DFT results

Compound; Symmetry; Case; Method; Result
Ba2ZrTiS6; P-3m1; -3.6% (11-20) biaxial strain; PET-OMat-S (machine-learned potential); "ΔE vs. the undeformed cell 16.67 meV atom⁻¹; average of the two in-plane principal stresses (tension taken as positive) -3.159 GPa"
In7N2P3As2; Cm; -1% (010) biaxial strain; GFN1-xTB (tight binding); "ΔE vs. the undeformed cell 1.337 meV atom⁻¹; average of the two in-plane principal stresses (tension taken as positive) -0.918 GPa"
thenardite (Na2SO4); Fddd; +4.5% biaxial strain in the (001) plane; WC; "ΔE vs. the undeformed cell 12.62 meV atom⁻¹; average of the two in-plane principal stresses (tension taken as positive) 3.021 GPa"
Zr2CuSe4; Fd-3m; +0.5% (110) biaxial strain; PET-OMAD-S (machine-learned potential); "ΔE vs. the undeformed cell 0.290 meV atom⁻¹; average of the two in-plane principal stresses (tension taken as positive) 0.459 GPa"
W2MoSi6; C222; +1% (001) biaxial strain; PBEsol; "ΔE vs. the undeformed cell 3.467 meV atom⁻¹; average of the two in-plane principal stresses (tension taken as positive) 4.176 GPa"
Ba2SnTiO6; P4/mmm; under uniaxial strain of +1% in the [100] direction; PET-OMat-S (machine-learned potential); "ΔE vs. the undeformed cell 0.885 meV atom⁻¹; uniaxial stress (tension positive) 2.018 GPa"
SnGeSeTe; Amm2; -1.5% biaxial strain in the (001) plane; SevenNet-l3i5 (machine-learned potential); "ΔE vs. the undeformed cell 4.783 meV atom⁻¹; average of the two in-plane principal stresses (tension taken as positive) -1.830 GPa"
AlCNi3; Pm-3m; under uniaxial strain of +3% in the [110] direction; PET-OMAD-S (machine-learned potential); "ΔE vs. the undeformed cell 4.673 meV atom⁻¹; uniaxial stress (tension positive) 4.733 GPa"